Computed values

r2SCAN gives the (100) orthorhombic Pb2SnSe3 surface [Cmmm, No. 65] (9.1 Å thick film) (remark: doubtful) a specific surface energy of 0.22 J m-2.

MACE-MPA-0 (machine-learned potential) predicts that Ga3Al2N2P3 [I-4m2] has a second-order elastic constant C44 of 61.09 GPa, a Poisson's ratio (Voigt–Reuss–Hill average) of 0.311, a Vickers hardness HV from an empirical formula of 6.649 GPa, a longitudinal sound speed in the polycrystalline material of 6.409 km/s, a transverse acoustic velocity vT in polycrystalline form of 3.355 km/s and an elastic-constant Debye temperature TD of 440.6 K.

r2SCAN predicts that the (100) tetragonal Y4Ru3Ni surface [I4/mmm, No. 139] (4.7 Å thick film) has a nearest-neighbor distance averaged over all atoms of 2.627 Å, a slab thickness between the outermost nuclei of 2.980 Å and a shortest interatomic contact of 2.579 Å.

PBEsol predicts that the (11-20) rhombohedral InGa4P4As surface [R3m, No. 160] (5.9 Å thick film) has a calculated band gap of 0.35 eV.